Relaxed structures from a DFT study of an ordered monolayer of the carboxylic acid C12H25NO2 (R-COOH → RCOO* + ½ H2, R = 11-aminoundecyl) on bare Co(0001)

They can include metastable forms, forms that only their symmetry keeps from distorting, and reference structures, such as a clean host or a free molecule. Many lattices were held, and may come from another functional. Learned potentials proposed many of the starting structures, and made any amorphous part.

A slab (24 C, 28 Co, 48 H, 2 N and 4 O atoms, net moment 45.8 μB), relaxed in rev-vdW-DF2 with the first 14 atoms held:
106
Lattice="-8.6217 -2.1333 0 0 -4.2666 0 0 0 42" pbc="T T F"
Co -6.158 -4.978 1
Co -3.695 -4.978 1
Co -7.39 -2.844 1
Co -4.927 -2.844 1
Co -2.463 -2.844 1
Co 0 -2.844 1
Co -1.232 -0.711 1
Co -7.39 -5.689 3.001
Co -6.158 -3.556 3.001
Co -3.695 -3.555 3.001
Co -1.232 -3.555 3.001
Co -4.927 -1.422 3.001
Co -2.463 -1.422 3.001
Co 0 -1.422 3.001
Co -6.132 -4.981 5
Co -7.387 -2.852 4.997
Co -0.025 -2.834 5.033
Co -1.218 -0.692 5.03
Co -3.705 -4.968 5.059
Co -2.459 -2.862 5.053
Co -4.895 -2.836 5.052
Co -7.373 -5.687 6.863
Co -6.155 -3.561 6.911
Co -2.444 -1.42 6.912
Co -8.583 -3.536 6.966
Co -4.958 -1.436 7.026
Co -3.683 -3.575 7.07
Co -1.2 -3.536 7.07
O -8.024 -3.785 8.829
O -3.609 -3.935 9.014
O -0.859 -3.369 9.035
O -5.062 -1.398 9.002
C -8.576 -4.738 9.499
C -4.195 -4.921 9.578
H -7.301 -5.814 10.734
H -2.878 -1.745 10.751
C -8.029 -4.992 10.877
C -3.71 -1.04 10.959
H -7.449 -4.107 11.19
H -3.26 -4.418 11.427
H -5.191 -2.561 11.373
H -1.053 -4.081 11.533
C -0.436 -3.256 11.929
C -4.715 -1.71 11.896
H -5.522 -5.264 12.14
H -1.12 -2.407 12.118
H -3.298 -2.957 12.96
H -7.74 -2.421 13.037
C -8.387 -5.811 13.233
C -4.055 -2.185 13.194
H -7.707 -5.005 13.578
H -3.492 -1.343 13.642
H -5.64 -3.541 13.785
H -1.461 -0.515 13.991
C -5.033 -2.73 14.235
C -0.747 -4.014 14.351
H -5.749 -1.934 14.514
H -1.353 -3.12 14.595
H -3.686 -4.102 15.234
H -8.086 -3.294 15.362
C -4.347 -3.255 15.498
C -0.057 -0.259 15.613
H -3.68 -2.468 15.903
H -7.945 -5.904 15.961
H -6.022 -4.447 16.182
H -1.775 -1.315 16.387
C -5.319 -3.695 16.594
C -1.021 -0.588 16.749
H -5.944 -2.832 16.897
H -1.587 -3.945 17.029
H -4.036 -5.165 17.531
H -8.389 -4.205 17.698
C -4.626 -4.276 17.827
C -0.327 -1.159 17.983
H -3.891 -3.542 18.212
H -8.187 -2.572 18.342
H -6.339 -5.377 18.563
H -2.055 -2.2 18.759
C -5.589 -4.658 18.952
C -1.287 -1.489 19.123
H -6.162 -3.765 19.265
H -1.839 -0.575 19.417
H -4.332 -1.902 19.857
H -0.043 -2.994 20.052
C -4.892 -5.266 20.169
C -0.594 -2.081 20.349
H -4.131 -4.554 20.545
H -8.448 -3.504 20.713
H -6.608 -2.085 20.939
H -2.321 -3.136 21.132
C -5.853 -5.628 21.302
C -1.56 -2.413 21.484
H -6.41 -4.725 21.619
H -2.111 -1.498 21.78
H -4.591 -2.863 22.222
H -0.322 -3.912 22.439
C -5.147 -1.955 22.515
C -0.867 -2.99 22.712
H -4.391 -1.225 22.88
H -0.103 -2.263 23.065
N -6.127 -2.344 23.546
N -1.86 -3.343 23.745
H -6.641 -5.779 23.855
H -2.364 -2.498 24.031
H -5.642 -2.712 24.369
H -1.388 -3.698 24.581

A slab (24 C, 28 Co, 48 H, 2 N and 4 O atoms, net moment 45.9 μB), relaxed in rev-vdW-DF2 with the first 14 atoms held:
106
Lattice="-8.6217 -2.1333 0 0 -4.2666 0 0 0 42" pbc="T T F"
Co -6.158 -4.978 1
Co -3.695 -4.978 1
Co -7.39 -2.844 1
Co -4.927 -2.844 1
Co -2.463 -2.844 1
Co 0 -2.844 1
Co -1.232 -0.711 1
Co -7.39 -5.689 3.001
Co -6.158 -3.556 3.001
Co -3.695 -3.555 3.001
Co -1.232 -3.555 3.001
Co -4.927 -1.422 3.001
Co -2.463 -1.422 3.001
Co 0 -1.422 3.001
Co -8.617 -4.964 5.028
Co -6.131 -4.969 5.043
Co -3.713 -4.97 5.035
Co -7.385 -2.866 5.046
Co -2.471 -2.854 5.007
Co -1.203 -0.717 5.012
Co -4.93 -2.838 5.063
Co -7.386 -5.707 6.903
Co -1.212 -3.565 6.926
Co -2.442 -1.427 6.875
Co -3.646 -3.556 6.991
Co -6.174 -3.545 7.032
Co -4.907 -1.417 7.05
Co -0.025 -1.439 7.052
O -3.007 -3.995 8.834
O -8.611 -3.889 9.041
O -6.395 -3.449 8.966
O -4.523 -1.394 8.998
C -3.581 -4.958 9.479
C -7.447 -3.857 9.569
H -2.25 -1.835 10.592
H -6.58 -5.319 10.743
C -3.009 -1.062 10.827
C -7.186 -4.413 10.946
H -2.457 -4.462 11.227
H -4.629 -2.384 11.339
H -6.489 -3.716 11.446
H -0.41 -3.333 11.357
C -4.025 -1.602 11.833
C -8.344 -4.768 11.869
H -4.723 -5.06 12.114
H -0.311 -1.733 12.118
H -2.745 -3.028 12.842
H -7.212 -2.045 12.869
C -7.778 -5.4 13.145
C -3.377 -2.158 13.101
H -2.687 -1.403 13.527
H -7.026 -4.71 13.578
H -5.115 -3.284 13.743
H -0.929 -4.314 13.823
C -0.169 -3.619 14.231
C -4.392 -2.562 14.173
H -0.72 -2.71 14.538
H -4.988 -1.675 14.465
H -3.189 -4.084 15.131
H -7.588 -3.036 15.143
C -3.748 -3.173 15.418
C -8.124 -2.119 15.454
H -7.342 -5.698 15.834
H -2.989 -2.47 15.816
H -5.51 -4.209 16.135
H -1.253 -1.007 16.216
C -4.74 -3.517 16.53
C -0.467 -0.321 16.591
H -5.284 -2.602 16.834
H -0.996 -3.669 16.908
H -3.541 -5.066 17.45
H -7.875 -4.01 17.484
C -4.072 -4.144 17.755
C -8.4 -3.087 17.8
H -3.288 -3.458 18.131
H -7.608 -2.403 18.167
H -5.826 -5.157 18.522
H -1.525 -1.964 18.583
C -5.039 -4.469 18.893
C -0.734 -1.279 18.948
H -5.568 -3.547 19.203
H -1.258 -0.356 19.262
H -8.137 -4.96 19.845
H -3.819 -1.746 19.795
C -4.351 -5.093 20.108
C -0.042 -1.905 20.159
H -3.567 -4.403 20.476
H -7.876 -3.351 20.524
H -6.084 -1.869 20.9
H -1.776 -2.94 20.956
C -5.311 -5.425 21.251
C -1.002 -2.23 21.304
H -5.847 -4.508 21.564
H -1.536 -1.31 21.612
H -8.388 -5.881 22.235
H -4.065 -2.673 22.172
C -0.3 -2.823 22.52
C -4.606 -1.756 22.464
H -3.838 -1.035 22.82
H -8.148 -4.238 22.87
N -5.586 -2.125 23.503
N -1.283 -3.175 23.563
H -6.086 -5.551 23.811
H -1.776 -2.328 23.863
H -5.102 -2.495 24.326
H -0.803 -3.542 24.389

A slab (24 C, 28 Co, 48 H, 2 N and 4 O atoms, net moment 45.8 μB), relaxed in rev-vdW-DF2 with the first 14 atoms held:
106
Lattice="-8.6217 -2.1333 0 0 -4.2666 0 0 0 42" pbc="T T F"
Co -6.158 -4.978 1
Co -3.695 -4.978 1
Co -7.39 -2.844 1
Co -4.927 -2.844 1
Co -2.463 -2.844 1
Co 0 -2.844 1
Co -1.232 -0.711 1
Co -7.39 -5.689 3.001
Co -6.158 -3.556 3.001
Co -3.695 -3.555 3.001
Co -1.232 -3.555 3.001
Co -4.927 -1.422 3.001
Co -2.463 -1.422 3.001
Co 0 -1.422 3.001
Co -6.127 -4.963 5.039
Co -3.691 -4.995 5.039
Co -7.375 -2.856 5.007
Co -0.01 -2.85 5.006
Co -4.937 -2.831 5.049
Co -1.249 -0.699 5.04
Co -2.441 -2.835 5.05
Co -7.401 -5.684 6.879
Co -8.616 -3.557 6.904
Co -3.702 -3.558 6.908
Co -1.193 -3.562 7.023
Co -6.194 -3.541 7.022
Co -4.934 -1.414 7.049
Co -2.458 -1.428 7.032
O -6.698 -3.141 8.914
O -1.086 -3.463 8.997
O -2.465 -1.674 8.961
O -5.209 -1.444 9.008
C -6.136 -2.151 9.519
C -1.893 -2.645 9.56
H -7.357 -5.16 10.626
C -6.683 -1.74 10.864
C -2.244 -2.832 11.014
H -2.35 -3.912 11.211
H -3.225 -2.356 11.155
H -7.316 -2.553 11.256
H -4.955 -4.832 11.413
H -0.812 -1.279 11.532
C -5.638 -5.561 11.889
C -1.228 -2.201 11.981
H -0.379 -2.887 12.131
H -5.022 -2.165 12.182
H -6.846 -4.054 12.864
C -6.271 -4.957 13.142
H -2.675 -1.115 13.148
C -1.877 -1.862 13.32
H -7.01 -5.67 13.558
H -2.386 -2.761 13.722
H -4.516 -3.887 13.829
H -0.316 -0.492 13.925
C -5.265 -4.596 14.236
C -0.898 -1.329 14.362
H -4.699 -1.234 14.53
H -0.162 -2.114 14.613
H -6.478 -3.072 15.181
H -2.275 -4.284 15.389
C -5.922 -3.984 15.474
C -1.587 -0.847 15.637
H -6.684 -4.689 15.863
H -2.227 -1.659 16.036
H -4.181 -2.931 16.212
H -8.559 -6.021 16.31
C -4.943 -3.64 16.595
C -0.614 -0.395 16.723
H -4.387 -4.55 16.893
H -8.586 -3.378 17.008
H -6.174 -2.121 17.523
H -1.927 -3.238 17.686
C -5.622 -3.033 17.822
C -1.308 -4.112 17.967
H -6.389 -3.739 18.199
H -2.016 -0.604 18.356
H -3.89 -1.983 18.582
H -8.245 -5.095 18.689
C -4.657 -2.691 18.956
C -0.34 -3.712 19.079
H -4.105 -3.601 19.259
H -8.353 -2.457 19.367
H -5.904 -5.444 19.87
H -1.646 -2.269 20.022
C -5.347 -2.083 20.178
C -1.042 -3.15 20.314
H -6.11 -2.794 20.553
H -1.764 -3.899 20.696
H -3.623 -1.01 20.938
H -8.005 -4.115 21.072
C -4.38 -1.728 21.307
C -0.084 -2.76 21.438
H -3.828 -2.633 21.624
H -8.077 -5.759 21.719
H -5.645 -4.492 22.218
H -1.475 -1.407 22.388
C -5.077 -5.39 22.519
C -0.804 -2.243 22.68
H -5.828 -1.847 22.905
H -1.454 -3.045 23.077
N -4.095 -4.979 23.537
H -7.963 -3.151 23.468
N -8.463 -4.007 23.733
H -3.565 -1.533 23.848
H -4.582 -4.618 24.362
H -0.334 -1.649 24.6

A slab (12 C, 16 Co, 24 H, 1 N and 2 O atoms, net moment 26.6 μB), relaxed in rev-vdW-DF2 with the first 8 atoms held:
55
Lattice="-4.9267 0 0 0 -4.2666 0 0 0 42" pbc="T T F"
Co -2.463 -2.844 1
Co 0 -2.844 1
Co -3.695 -0.711 1
Co -1.232 -0.711 1
Co -3.695 -3.555 3.001
Co -1.232 -3.555 3.001
Co -2.463 -1.422 3.001
Co 0 -1.422 3.001
Co -4.915 -2.85 5.022
Co -1.247 -0.719 5.017
Co -2.485 -2.828 5.05
Co -3.676 -0.692 5.058
Co -1.237 -3.553 6.915
Co 0 -1.429 6.911
Co -2.433 -1.417 7.042
Co -3.729 -3.556 7.057
O -3.855 -3.8 9.023
O -2.356 -1.225 8.995
C -3.134 -0.415 9.606
C -3.253 -0.558 11.107
H -1.52 -1.828 11.259
H -4.026 -1.335 11.266
H -3.658 -3.886 11.521
H -1.225 -0.148 11.731
C -1.958 -0.974 11.806
H -2.9 -2.187 13.327
C -2.174 -1.353 13.272
H -0.395 -2.571 13.396
H -2.64 -0.509 13.818
C -0.885 -1.764 13.98
H -0.176 -0.914 13.976
H -1.787 -3.109 15.415
C -1.092 -2.248 15.416
H -4.201 -3.414 15.494
H -1.594 -1.454 16.004
C -4.718 -2.649 16.109
H -4.036 -1.776 16.138
H -0.655 -4.072 17.493
C -4.91 -3.193 17.524
H -3.072 -0.061 17.572
H -0.505 -2.436 18.142
C -3.598 -3.581 18.201
H -2.932 -2.698 18.241
C -3.774 -4.149 19.61
H -1.93 -1.022 19.628
H -4.439 -0.766 19.571
H -4.295 -3.402 20.241
H -1.784 -3.658 20.311
C -2.448 -0.275 20.258
H -3.293 -1.72 21.629
C -2.608 -0.854 21.659
N -1.31 -1.317 22.176
H -0.647 -0.535 22.194
H -3.09 -0.086 22.307
H -1.403 -1.645 23.141

A slab (12 C, 16 Co, 24 H, 1 N and 2 O atoms, net moment 26.8 μB), relaxed in rev-vdW-DF2 with the first 8 atoms held:
55
Lattice="2.4633 4.2666 0 -4.9267 0 0 0 0 42" pbc="T T F"
Co -2.463 1.422 1
Co 0 1.422 1
Co -1.232 3.555 1
Co 1.232 3.555 1
Co -3.695 0.711 3.001
Co -1.232 0.711 3.001
Co -2.463 2.844 3.001
Co 0 2.844 3.001
Co -2.463 1.433 5.021
Co -0.002 1.44 5.027
Co -1.235 3.542 5.04
Co 1.234 3.546 5.053
Co -3.702 0.702 6.911
Co -1.22 0.712 6.926
Co -2.464 2.827 7.028
Co -0.005 2.869 7.048
O -2.606 2.418 8.944
O 0.126 2.94 9.022
C 1.204 2.512 9.558
H -1.912 0.984 10.95
H 0.494 1.115 10.953
C 1.133 2.02 10.985
C -2.447 1.685 11.615
H 0.568 2.759 11.58
H -1.821 2.595 11.657
H -3.213 0.159 12.941
H -0.688 0.063 13.022
C -2.599 1.079 13.009
C -1.268 0.742 13.677
H -3.17 1.769 13.659
H -0.659 1.662 13.769
H 0.425 3.444 14.956
C -1.432 0.099 15.053
H -1.979 3.357 15.087
H -2.02 0.774 15.706
C -2.574 4.027 15.738
H -4.435 0.683 15.848
H -3.352 2.447 16.994
C -2.756 3.374 17.107
H -0.832 2.386 17.158
C -1.441 3.045 17.807
H 1.567 4.04 17.754
H -0.85 3.975 17.928
H -2.197 1.44 19.04
H 0.325 1.453 19.231
C -1.628 2.381 19.172
H -2.259 3.022 19.816
C -0.309 2.087 19.881
H 0.255 3.027 20.029
H -1.02 0.442 21.091
C -0.482 1.406 21.234
H -3.5 0.635 21.342
N -4.106 1.249 21.896
H -1.125 2.027 21.882
H -4.218 0.795 22.805

A slab (12 C, 16 Co, 24 H, 1 N and 2 O atoms, net moment 26.6 μB), relaxed in rev-vdW-DF2 with the first 8 atoms held:
55
Lattice="-4.9267 0 0 0 -4.2666 0 0 0 42" pbc="T T F"
Co -2.463 -2.844 1
Co 0 -2.844 1
Co -3.695 -0.711 1
Co -1.232 -0.711 1
Co -3.695 -3.555 3.001
Co -1.232 -3.555 3.001
Co -2.463 -1.422 3.001
Co 0 -1.422 3.001
Co -4.921 -2.832 5.04
Co -2.466 -2.839 5.019
Co -1.234 -0.726 5.033
Co -3.704 -0.712 5.052
Co -1.221 -3.574 6.912
Co -3.668 -3.556 6.959
Co -2.478 -1.453 7
Co -0.024 -1.394 7.039
O -2.864 -2.498 8.756
O -4.849 -1.47 9.064
C -3.89 -2.183 9.489
H -2.177 -3.967 10.839
H -4.665 -3.617 10.798
C -3.969 -2.758 10.88
C -2.644 -3.205 11.492
H -1.944 -2.35 11.51
H -4.481 -2.019 11.522
C -2.833 -3.757 12.906
H -3.506 -0.369 12.871
H -0.993 -0.624 12.976
H -3.359 -3.004 13.527
C -1.529 -4.147 13.598
H -0.866 -3.262 13.654
H -2.383 -1.345 14.945
C -1.735 -0.449 15.002
H -4.799 -1.545 15.098
H -2.293 -3.98 15.616
C -0.433 -0.813 15.714
H -4.714 -4.182 15.777
H -1.286 -2.286 17.051
C -0.641 -1.388 17.115
H -3.704 -2.479 17.203
H -1.202 -0.658 17.731
C -4.264 -1.75 17.823
H -3.62 -0.852 17.886
H -0.194 -3.22 19.162
C -4.466 -2.33 19.223
H -2.615 -3.457 19.281
H -0.083 -1.594 19.847
C -3.152 -2.715 19.901
H -2.494 -1.828 19.973
H -4.027 -4.164 21.25
C -3.339 -3.301 21.296
N -2.051 -3.77 21.833
H -1.388 -2.989 21.868
H -3.831 -2.535 21.94
H -2.16 -4.105 22.794

A slab (12 C, 20 Co, 24 H, 1 N and 2 O atoms, net moment 32.8 μB), relaxed in rev-vdW-DF2 with the first 10 atoms held:
59
Lattice="-6.1583 -2.1333 0 0 -4.2666 0 0 0 42" pbc="T T F"
Co -3.695 -4.978 1
Co -4.927 -2.844 1
Co -2.463 -2.844 1
Co 0 -2.844 1
Co -1.232 -0.711 1
Co -4.927 -5.689 3.001
Co -3.695 -3.555 3.001
Co -1.232 -3.555 3.001
Co -2.463 -1.422 3.001
Co 0 -1.422 3.001
Co -3.688 -4.983 5.005
Co -4.936 -2.855 5.026
Co -2.446 -2.855 5.031
Co -0.019 -2.834 5.064
Co -1.208 -0.699 5.053
Co -4.905 -5.697 6.917
Co -3.689 -3.561 6.929
Co -2.479 -1.424 6.927
Co -6.129 -3.558 7.041
Co -1.263 -3.558 7.057
O -5.935 -3.832 8.979
O -1.267 -3.399 9.02
C -0.452 -2.598 9.592
H -4.776 -2.081 10.719
H -4.2 -4.681 10.899
C -0.193 -2.764 11.066
C -4.922 -5.417 11.3
H -0.933 -3.467 11.48
H -0.321 -1.787 11.567
H -3.071 -2.85 12.472
H -2.502 -1.188 12.684
C -4.651 -5.674 12.779
C -3.242 -1.924 13.056
H -5.389 -2.138 13.167
H -4.82 -4.742 13.354
H -1.379 -3.615 14.254
C -2.991 -2.198 14.537
H -0.844 -1.944 14.486
C -1.58 -2.695 14.839
H -3.727 -2.943 14.9
H -3.186 -1.275 15.118
H -5.848 -2.215 16.052
H -5.364 -4.794 16.269
C -1.342 -2.975 16.321
C -6.076 -5.564 16.63
H -2.058 -3.747 16.667
H -1.57 -2.066 16.91
H -4.114 -2.854 17.84
H -3.697 -5.412 18.037
C -5.825 -5.822 18.115
C -4.376 -1.938 18.406
H -0.344 -0.225 18.47
H -6.094 -4.916 18.692
H -2.397 -3.324 19.646
C -4.092 -2.169 19.886
N -2.663 -2.444 20.101
H -4.764 -2.973 20.26
H -4.349 -5.522 20.452
H -2.466 -2.569 21.097

A slab (12 C, 20 Co, 24 H, 1 N and 2 O atoms, net moment 32.9 μB), relaxed in rev-vdW-DF2 with the first 10 atoms held:
59
Lattice="-6.1583 -2.1333 0 0 -4.2666 0 0 0 42" pbc="T T F"
Co -3.695 -4.978 1
Co -4.927 -2.844 1
Co -2.463 -2.844 1
Co 0 -2.844 1
Co -1.232 -0.711 1
Co -4.927 -5.689 3.001
Co -3.695 -3.555 3.001
Co -1.232 -3.555 3.001
Co -2.463 -1.422 3.001
Co 0 -1.422 3.001
Co -3.691 -4.981 5.013
Co -2.441 -2.853 5.03
Co -4.929 -2.84 5.039
Co -1.21 -0.699 5.042
Co -0.01 -2.842 5.067
Co -3.668 -3.538 6.925
Co -2.458 -1.429 6.927
Co -4.888 -5.67 6.966
Co -6.134 -3.569 7.009
Co -1.257 -3.586 7.055
O -5.439 -4.37 8.766
O -1.067 -3.589 9.058
C -0.026 -3.016 9.497
H -4.187 -2.553 10.397
H -3.596 -5.161 10.595
C -5.736 -5.384 10.912
C -4.295 -1.641 11.014
H -0.279 -3.957 11.381
H -5.812 -4.425 11.46
H -2.376 -3.361 12.075
H -1.814 -1.702 12.332
C -3.955 -1.942 12.473
C -2.538 -2.458 12.695
H -4.673 -2.689 12.869
H -4.109 -5.296 13.082
H -0.639 -4.17 13.838
H -0.118 -2.501 14.104
C -2.262 -2.776 14.165
C -0.844 -3.266 14.444
H -2.986 -3.539 14.514
H -2.46 -1.873 14.776
H -5.085 -2.793 15.597
H -4.618 -5.372 15.846
C -0.59 -3.579 15.918
C -5.317 -1.892 16.198
H -1.293 -4.37 16.251
H -0.822 -2.688 16.532
H -3.334 -3.466 17.334
H -2.916 -1.762 17.562
C -5.041 -2.181 17.674
C -3.585 -2.565 17.928
H -5.707 -2.996 18.023
H -5.302 -5.557 18.276
H -1.586 -3.975 19.044
C -3.266 -2.832 19.393
N -1.835 -3.125 19.561
H -3.934 -3.64 19.765
H -3.5 -1.931 19.989
H -1.617 -3.319 20.542

A slab (12 C, 20 Co, 24 H, 1 N and 2 O atoms, net moment 32.9 μB), relaxed in rev-vdW-DF2 with the first 10 atoms held:
59
Lattice="-6.1583 -2.1333 0 0 -4.2666 0 0 0 42" pbc="T T F"
Co -3.695 -4.978 1
Co -4.927 -2.844 1
Co -2.463 -2.844 1
Co 0 -2.844 1
Co -1.232 -0.711 1
Co -4.927 -5.689 3.001
Co -3.695 -3.555 3.001
Co -1.232 -3.555 3.001
Co -2.463 -1.422 3.001
Co 0 -1.422 3.001
Co -3.68 -4.989 5.026
Co -0.01 -2.855 5.037
Co -4.927 -2.85 5.007
Co -2.434 -2.836 5.064
Co -1.244 -0.698 5.055
Co -4.933 -5.694 6.935
Co -6.143 -3.557 6.936
Co -3.719 -3.564 6.913
Co -2.487 -1.425 7.029
Co -1.201 -3.562 7.073
O -2.799 -1.754 8.94
O -1.318 -3.456 9.043
C -2.201 -2.698 9.568
H -4.718 -3.189 10.515
C -2.621 -2.95 10.996
H -4.275 -1.554 11
H -2.401 -4.004 11.23
C -4.095 -2.619 11.234
H -1.979 -2.34 11.66
H -0.479 -0.919 12.161
H -6.126 -5.724 12.711
C -4.543 -2.927 12.658
H -4.406 -4.005 12.869
C -5.997 -2.54 12.906
H -3.894 -2.395 13.38
H -2.425 -0.843 13.834
C -0.321 -0.734 14.316
H -1.893 -3.516 14.376
H -0.199 -1.818 14.505
C -1.77 -4.6 14.569
H -5.827 -2.362 15.053
H -4.352 -5.07 15.509
C -2.248 -4.922 15.982
H -3.839 -3.458 16.017
C -3.702 -4.536 16.231
H -2.115 -1.736 16.182
H -1.608 -4.395 16.716
H -0.097 -2.957 17.145
H -5.83 -3.447 17.633
C -4.167 -4.833 17.655
C -5.645 -4.514 17.864
H -3.984 -1.635 17.883
H -3.546 -4.248 18.362
H -1.696 -1.552 19.062
C -6.139 -4.813 19.273
N -1.439 -2.5 19.355
H -5.911 -5.866 19.526
H -5.571 -4.185 19.994
H -1.767 -2.607 20.319
